DFT-PBE gives MgZnO2 [P3m1] (-2% biaxial strain in the (0001) plane) a volume of 12 Å³ per atom.